First-principles data

We ran r2SCAN on Ag2TeSe4 in Pbam and found that its lattice constant a is 6.034 Å, its lattice constant b is 14.62 Å and its lattice constant c is 3.979 Å.
We ran HISS on Gd substituting for Y (Gd_Y) in intermetallic Y3Pt2Au3 in P31m (on 1 of 9 sublattice sites) and found that its density of states within about 0.4 eV of the Fermi level is 0.449 states/eV per atom, its spin polarisation near the Fermi level is 1.99 %, its net spin moment of the cell is 7.316 μB and its largest spin moment on one atom is 7.093 μB.
When the (0001) surface of Zr3N2 in R-3c (10.4 Å film) is calculated with optB88-vdW (remark: doubtful: it includes the strain energy of another functional's geometry), the surface energy is 2.68 J/m2.
When ZrGe5N8 in I-4 is calculated with r2SCAN, the computed widest gap near the Fermi level is 1.851 eV and the computed gap between filled and empty levels is 1.851 eV.
We ran r2SCAN on the (010) surface of Y2Rh2Zn in Immm (5.8 Å film) and found that its mean distance to the nearest neighbour is 2.585 Å, its distance between the film's outermost nuclei is 4.832 Å and its shortest distance between two atoms is 2.402 Å.
When a neutral As vacancy (V_As) (site 2 of 3) in InGa7P2As6 in Cmm2 (supercell size: 32 atoms) is calculated with optB88-vdW (remark: doubtful), the net spin moment of the cell is 0.401 μB and the largest spin moment on one atom is 0.076 μB.
When Ba5Ge2Bi in I4/mcm is calculated with r2SCAN, the lattice constant a is 8.886 Å and the lattice constant c is 16.28 Å.
We ran HSEsol on the (001) facet of Sr2SnS3 (strontium tin sulfide) in C2/c (thickness t = 15.9 Å) and found that its electron affinity is 1.44 eV.
We ran PBEsol on AuAg4 in R-3m and found that its volume is 16.7 Å³/atom.
When Ti3SiN2 in P63/mmc is calculated with r2SCAN+D3(BJ)-ATM, the density of states within about 0.4 eV of the Fermi level is 0.370 states/eV per atom.
When Ni substituting for Ir (Ni_Ir) (next to 10 Ir and 2 Mo) in intermetallic MoIr7 in Fm-3m (on 1 of 28 sublattice sites) is calculated with r2SCAN, the substitution energy is 0.47 eV.
We ran r2SCAN+SOC on Ti4C2SbP in P-6m2 (remark: doubtful: it includes the strain energy of another functional's geometry) and found that its energy of formation is -0.99 eV/atom.
When intermetallic Ir3PtGa4 in P4/mmm is calculated with r2SCAN+SOC, the density of states within about 0.2 eV of the Fermi level is 0.214 states/eV per atom.
We ran PBEsol+SOC on Ir substituting for Sr (Ir_Sr) in Sr2SnO4 (strontium tin oxide) in P42/ncm (on 1 of 8 sublattice sites) and found that its net spin moment of the cell is 0.963 μB, its largest spin moment on one atom is 0.549 μB and its largest orbital moment on one atom, in size is 0.117 μB.
We ran PBEsol on Zr substituting for Ta in TiTaCo2Al4 in P4mm (1 in 4) and found that its density of states within about 0.4 eV of the Fermi level is 0.723 states/eV per atom.
We ran r2SCAN on a neutral N vacancy (site 1 of 4) in Y6ScGaN8 in P2/m (32-atom cell) and found that its mean outward shift of the defect site's first shell of neighbours is 0.016 Å and its largest shift of a host atom is 0.574 Å.
When the (010) facet of RbO2F2 in C2/m (thickness t = 6.6 Å) is calculated with r2SCAN, the density of states within about 0.2 eV of the Fermi level is 0.378 states/eV per atom.
When intermetallic Sr6PdNi in P-31c is calculated with PBEsol, the computed gap between filled and empty levels is 0.000 eV.
We ran rVV10 on the neutral H interstitial (H_i) in Mo3ReS4Se4 in Pmm2 (24-site supercell, all Δμ = 0 relative to the elemental phases) and found that its defect formation energy is 1.30 eV.
We ran r2SCAN+D3(BJ) on Li substituting for Zn (Li_Zn) in KZnSb (potassium zinc antimonide) in P-6m2 (on 1 of 8 sublattice sites) (remark: doubtful) and found that its net spin moment of the cell is 0.317 μB and its largest spin moment on one atom is 0.038 μB.
We ran AM05 on the (001) facet of intermetallic CaMgIn in Pnma (thickness t = 8.7 Å) (remark: doubtful: it includes the strain energy of another functional's geometry) and found that its surface energy is 0.89 J/m2.
We ran r2SCAN on intermetallic RuIr2Co in P4/mmm (remark: doubtful; without LO-TO splitting) and found that its top optical phonon is 263 cm-1.
When SrCa4S5 in C2/m is calculated with r2SCAN+D3(BJ), the energy of formation is -2.56 eV/atom.
We ran vdW-DF-cx on intermetallic ZrVMoGa4 in I-4m2 (remark: doubtful: it includes the strain energy of another functional's geometry) and found that its energy of mixing from ZrV2Ga4 and ZrMo2Ga4 in the I4/mmm structure is -11.76 meV/atom.
We ran HSE06 on Ta substituting for V (site 1 of 3) in V6MoRu in P4/mmm (1 in 24) and found that its density of states within about 0.4 eV of the Fermi level is 0.796 states/eV per atom.
When the (100) facet of SrTcO3 (strontium technetium oxide) in C2/m (thickness t = 18.2 Å) is calculated with BLYP (remark: doubtful: it includes the strain energy of another functional's geometry), the surface energy is 0.34 J/m2.
We ran BLYP on ZrNb5N6 in P-6m2 and found that its density of states within about 0.4 eV of the Fermi level is 0.259 states/eV per atom.
We ran HSE06 on the (110) facet of intermetallic TiNbVIr in F-43m (thickness t = 13.1 Å) and found that its density of states within about 0.2 eV of the Fermi level is 0.616 states/eV per atom.
When corundum V2O3 in R-3c is calculated with PBEsol, the density of states within about 0.4 eV of the Fermi level is 0.513 states/eV per atom, the spin polarisation near the Fermi level is 22.95 % and the largest spin moment on one atom is 0.870 μB. In the lab, V2O3 (R-3c) shows an ordered moment of 1.2 μB (for V).
When a neutral native Ga interstitial (Ga_i) in Zn2Cr3GaSe8 (zinc chromium gallium selenide) in R-3m (supercell size: 28 atoms) is calculated with vdW-DF2 (remark: not the ground state; doubtful: the moment doesn't fit the electron count, so bands are partly filled on this k-mesh), the net spin moment of the cell is 16.82 μB and the largest spin moment on one atom is 2.781 μB.
When CaScSb (calcium scandium antimonide) in P4/nmm is calculated with PBEsol, the density of states within about 0.4 eV of the Fermi level is 1.017 states/eV per atom.
We ran HSEsol on the (100) facet of CsPb2Cl5 (cesium lead chloride) in Immm (thickness t = 4.3 Å) and found that its computed smallest direct gap is 4.762 eV.